First-principles data

Task: estimate the PBEsol on HSE06 geometries result for N on O's site next to N on O's site in theta-Al2O3 (C2/m) (charge -1, spin 1/2, on the O site with 3 Al at a mean 1.79 Å and the O site with 3 Al at a mean 1.79 Å, about C2h symmetry, nucleus: O with 3 Al at 1.78 to 1.87 Å, 2.92 Å from the atom with the most spin, mean of 4 alike) (remark: this charge is never the stable one).
Answer: isotropic ¹⁷O hyperfine coupling a -2.47 MHz, axial ¹⁷O hyperfine coupling b (A∥ = a + 2b) -1.28 MHz, quadrupole coupling eQVzz/h of ¹⁷O 2.77 MHz and net spin on the atom (in its Voronoi cell) 0.007 electrons

Task: estimate the r²SCAN on HSE06 geometries result for the In_{Ga}-V_{Ga} complex in beta-gallium(III) oxide (C2/m) (charge -1, spin 1, on the Ga site with 4 O at a mean 1.84 Å and the Ga site with 6 O at a mean 2.00 Å, about Cs symmetry, nucleus: O with 2 Ga at 1.98 Å, with the most spin) (remark: in a test radical the isotropic part was over 25% off the all-electron value).
Answer: isotropic ¹⁷O hyperfine coupling a -51.3 MHz and axial ¹⁷O hyperfine coupling b (A∥ = a + 2b) -65.1 MHz

Task: estimate the PBEsol on HSE06 geometries result for the point defect Ag_{Zr} in m-zirconium dioxide (charge -2, spin 1/2, about C1 symmetry, nucleus: O with 4 Zr at 2.12 to 2.28 Å, 4.49 Å from the atom with the most spin).
Answer: isotropic ¹⁷O hyperfine coupling a -4.14 MHz, axial ¹⁷O hyperfine coupling b (A∥ = a + 2b) -2.62 MHz, quadrupole coupling eQVzz/h of ¹⁷O -0.74 MHz and net spin on the atom (in its Voronoi cell) 0.016 electrons

Task: estimate the HSE06 result for the Sr_{Hf}-V_{O} complex in ferroelectric orthorhombic hafnia (charge +1, spin 1/2, on the O site with 3 Hf at a mean 2.10 Å, about C1 symmetry, nucleus: O with 3 Hf at 2.07 to 2.81 Å, 1 O at 2.19 Å and 1 Sr at 2.67 Å, with the most spin) (remark: this charge is never the stable one; the electron may be partly the host's own).
Answer: isotropic ¹⁷O hyperfine coupling a -52.6 MHz, axial ¹⁷O hyperfine coupling b (A∥ = a + 2b) -81.9 MHz, quadrupole coupling eQVzz/h of ¹⁷O -8.84 MHz, field-gradient asymmetry η 0.30, net spin on the atom (in its Voronoi cell) 0.516 electrons and net s spin on the atom (in its PAW sphere) 0.010 electrons

Q: What does HSE06 give for the Sc_{Mg}-V_{Mg} complex in magnesia (Fm-3m) (charge +1, spin 1, about C2v symmetry, nucleus: O with 5 Mg at 2.04 to 2.08 Å, 3.04 Å from the atom with the most spin, mean of 2 alike) (remark: HSE06, which gave the structure, may spread the hole too far)?
A: The isotropic ¹⁷O hyperfine coupling a is -6.34 MHz, the axial ¹⁷O hyperfine coupling b (A∥ = a + 2b) is -8.44 MHz, the quadrupole coupling eQVzz/h of ¹⁷O is -1.32 MHz, the field-gradient asymmetry η is 0.51, the net spin on the atom (in its Voronoi cell) is 0.111 electrons and the net s spin on the atom (in its PAW sphere) is 0.003 electrons.

Task: estimate the PBEsol on HSE06 geometries result for the point defect Ag_{Ti} in rutile titania (P42/mnm) (charge 0, spin 1/2, about D2h symmetry, nucleus: O with 3 Ti at 1.95 to 1.97 Å, 4.54 Å from the atom with the most spin, mean of 2 alike) (remark: this charge is never the stable one).
Answer: isotropic ¹⁷O hyperfine coupling a -5.62 MHz, axial ¹⁷O hyperfine coupling b (A∥ = a + 2b) -1.99 MHz, quadrupole coupling eQVzz/h of ¹⁷O 0.96 MHz and net spin on the atom (in its Voronoi cell) 0.014 electrons

Task: estimate the DD-PBE0 on HSE06 geometries result for a vacancy of O next to a vacancy of Si in ZrSiO4 (I41/amd) (charge -1, spin 1/2, about C1 symmetry, nucleus: O with 1 Si at 1.62 Å and 2 Zr at 2.27 to 2.28 Å, 2.23 Å from the atom with the most spin) (remark: this charge is never the stable one).
Answer: isotropic ¹⁷O hyperfine coupling a -74.9 MHz, axial ¹⁷O hyperfine coupling b (A∥ = a + 2b) -13.3 MHz, quadrupole coupling eQVzz/h of ¹⁷O -3.83 MHz and net spin on the atom (in its Voronoi cell) 0.080 electrons

Q: What does DD-PBE0 on HSE06 geometries give for the Ag_{Zn}-S_{O} complex in wurtzite zinc(II) oxide (P63mc) (charge 0, spin 1/2, about C3v symmetry, nucleus: O with 4 Zn at 1.96 to 1.98 Å, 5.41 Å from the atom with the most spin, mean of 3 alike)?
A: The isotropic ¹⁷O hyperfine coupling a is -6.36 MHz, the axial ¹⁷O hyperfine coupling b (A∥ = a + 2b) is -2.52 MHz, the quadrupole coupling eQVzz/h of ¹⁷O is -0.57 MHz and the net spin on the atom (in its Voronoi cell) is 0.015 electrons.

Task: estimate the r²SCAN on HSE06 geometries result for La on Zr's site next to Ti on Hf's site in HfZrO4 (Pc) (polar orthorhombic phase, Hf and Zr in alternate (001) planes, charge -2, spin 1/2, about C1 symmetry, nucleus: O with 1 Ti at 2.10 Å, 2 Zr at 2.13 to 2.26 Å and 1 Hf at 2.21 Å, 2.1 Å from the atom with the most spin) (remark: in a test radical the isotropic part was over 25% off the all-electron value).
Answer: isotropic ¹⁷O hyperfine coupling a 0.48 MHz and axial ¹⁷O hyperfine coupling b (A∥ = a + 2b) -1.52 MHz

Task: estimate the r²SCAN on HSE06 geometries result for the As_{Si}-Ga_{Si} complex in α-quartz silicon dioxide (charge -1, spin 1/2, about C1 symmetry, nucleus: O with 2 Si at 1.60 to 1.61 Å, 4.21 Å from the atom with the most spin) (remark: this charge is never the stable one; in a test radical the isotropic part was over 25% off the all-electron value).
Answer: isotropic ¹⁷O hyperfine coupling a -7.59 MHz and axial ¹⁷O hyperfine coupling b (A∥ = a + 2b) -2.24 MHz

Q: What does DD-PBE0 on HSE06 geometries give for the B_{Si}-Si_{Hf} complex in hafnon (hafnium orthosilicate) (charge 0, spin 1/2, about C1 symmetry, nucleus: O with 1 Si at 1.68 Å and 1 Hf at 2.49 Å, with the most spin) (remark: a lower, rearranged state exists)?
A: The isotropic ¹⁷O hyperfine coupling a is -60.1 MHz, the axial ¹⁷O hyperfine coupling b (A∥ = a + 2b) is -116 MHz and the net spin on the atom (in its Voronoi cell) is 0.729 electrons.

Task: estimate the DD-PBE0 on HSE06 geometries result for the point defect Cu_{Sn} in rutile stannic oxide (charge 0, spin 3/2, about C2v symmetry, nucleus: O with 1 Cu at 2.01 Å and 2 Sn at 2.05 Å, 2.01 Å from the atom with the most spin, mean of 4 alike) (remark: the ground state is unsure).
Answer: isotropic ¹⁷O hyperfine coupling a -20.4 MHz, axial ¹⁷O hyperfine coupling b (A∥ = a + 2b) -8.30 MHz, quadrupole coupling eQVzz/h of ¹⁷O 7.21 MHz and net spin on the atom (in its Voronoi cell) 0.165 electrons

Q: What does PBEsol on HSE06 geometries give for the point defect Fe_{Ge} in rutile germania (P42/mnm) (charge +1, spin 3/2, about D2h symmetry, nucleus: O with 3 Ge at 1.88 to 1.91 Å, 3.92 Å from the atom with the most spin, mean of 8 alike) (remark: not a gapped ground state in this method)?
A: The isotropic ¹⁷O hyperfine coupling a is -0.26 MHz, the axial ¹⁷O hyperfine coupling b (A∥ = a + 2b) is -0.59 MHz, the quadrupole coupling eQVzz/h of ¹⁷O is 7.67 MHz and the net spin on the atom (in its Voronoi cell) is 0.009 electrons.

Q: What does HSE06 give for Hf on Y's site next to N on O's site in cubic Y2O3 (Ia-3) (charge -1, spin 1/2, on the Y site with 6 O at a mean 2.28 Å, about C1 symmetry, nucleus: O with 4 Y at 2.22 to 2.29 Å, 4.16 Å from the atom with the most spin)?
A: The isotropic ¹⁷O hyperfine coupling a is -16.2 MHz, the axial ¹⁷O hyperfine coupling b (A∥ = a + 2b) is -3.45 MHz, the quadrupole coupling eQVzz/h of ¹⁷O is -0.89 MHz, the field-gradient asymmetry η is 0.88, the net spin on the atom (in its Voronoi cell) is 0.066 electrons and the net s spin on the atom (in its PAW sphere) is 0.002 electrons.